First-principles data

| formula | symmetry | system | theory | remark | result |
|---|---|---|---|---|---|
| AlRuO4 (010) | P21/c, #14 | outermost layer 2 O, subsurface AlRu | r2SCAN | - | Ru magnetic moment (topmost sites, within atomic spheres) 1.24 Bohr magnetons |
| CaZrV2O8 | I-4m2, #119 | vanadium on the Zr site | r2SCAN with HSE06 band edges | - | number of singly occupied orbitals in the +1 charge state 0.00; number of singly occupied orbitals in the 0 charge state 1; number of singly occupied orbitals in the -1 charge state 2 |
| orthorhombic BiTaO4 | - | Ta_{Bi}, at the chemical potential limit most favorable to the defect | r2SCAN with HSE06 band edges | - | formation energy (charge +2, Fermi level at VBM) -3.27 eV; formation energy (charge -1, Fermi level at VBM) 7.48 eV; formation energy (charge -2, Fermi level at VBM) 11.17 eV |
| Ga1.5Y0.5Se3 | Cc, #9 | random substitutional alloy | r2SCAN | The cell didn't keep the structure that is given, since its atoms moved up to 1.9 Å from their sites, so its values are those of a distorted form | mixing energy per atom (ΔE_mix) 3.3 meV atom⁻¹; interaction parameter Ω 0.044 eV per shared site; crystal density 4.70 g/cc; relative volume deviation from Vegard's law -3.4 % |
| BaNi2(PO4)2 | R-3, #148 | (Ba_Ni + Ni_Ba) defect complex, charge: 0 | r2SCAN+U | ends as another defect, in which an exchanged atom lies far from the site that it was given | close anti-site pair energy 6.76 eV |
| BaRu2Ge2 (010) | Fddd, #70 | outermost layer Ge, subsurface BaRu2 | r2SCAN | - | surface energy 1.57 J/m² |
| MoRu3 | P63/mmc | (10-10) surface, ending in 2 Ru over MoRu | r2SCAN | - | surface relaxation Δz of the outer Ru atoms (relative to the slab center, outward positive) -0.10 angstrom |
| KU2Se6 | Immm | (001) surface, ending in half a plane of K over 2 Se | r2SCAN+rVV10 | - | surface relaxation Δz of the outer K atoms (relative to the slab center, outward positive) -0.33 angstrom |